Calculated properties

[DFT-r2SCAN] Au2CaSr2 in P4/mbm, Sr_Ca^× center, 40-atom cell: density of states within about 0.4 eV of the Fermi energy = 0.570 states/eV per atom
[r²SCAN+D3(BJ)-ATM+SOC] HfNbPtS6 in P3m1, neutral Li interstitial, 36-atom cell: density of states within about 0.4 eV of the Fermi energy = 0.271 states/eV per atom
[HISS] Sn7Co3 in Im-3m: density of states within about 0.4 eV of the Fermi energy = 0.249 states/eV per atom
[DFT-PBEsol] GeSiCSn in Pmm2: density of states within about 0.4 eV of the Fermi energy = 0.226 states/eV per atom
[DFT-PBEsol] Ni6Sb in P4/mmm, Ni_Sb^× center, 28-atom cell: density of states within about 0.4 eV of the Fermi energy = 1.433 states/eV per atom, spin polarisation near the Fermi level = -41.33 %, cell spin magnetic moment = 10.24 μ_B, highest spin moment of any atom = 0.675 μ_B
[rev-vdW-DF2] La5GaSe4 in I4/m: density of states within about 0.4 eV of the Fermi energy = 0.435 states/eV per atom
[DFT-r2SCAN] Rh2SrP2 in I4/mmm, V_Sr^× center, 25-atom cell: density of states within about 0.4 eV of the Fermi energy = 0.582 states/eV per atom
[rev-vdW-DF2] W4TiSi10 in I4/mmm: density of states within about 0.4 eV of the Fermi energy = 0.212 states/eV per atom
[HSEsol] Sn3ZrS7Te in P3m1, V_Sn^× center (site 1 of 3), 36-atom cell: density of states within about 0.4 eV of the Fermi energy = 0.024 states/eV per atom
[DFT (LDA)] Cu2C3S3 in P-1, Sn_S center (site 2 of 3), 1 in 12: density of states within about 0.4 eV of the Fermi energy = 0.249 states/eV per atom
[vdW-DF-cx] ZnSr2LaBa in Cmcm: density of states within about 0.4 eV of the Fermi energy = 1.156 states/eV per atom
[DFT-PBEsol] MnWO4 (manganese(II) tungstate) in P-1, Cu_Mn center, 1 in 6: density of states within about 0.4 eV of the Fermi energy = 0.260 states/eV per atom, spin polarisation near the Fermi level = -0.48 %, cell spin magnetic moment = 5.607 μ_B, highest spin moment of any atom = 3.963 μ_B